| formula | space group | method | remark | formation energy per atom [eV atom⁻¹] |
|---|---|---|---|---|
| Ti3SiB | Cmcm | PBEsol | - | -0.6 |
| Ga5Au2SnSb | Imm2 | LDA | doubtful: it includes the strain energy of another functional's geometry | 0.0 |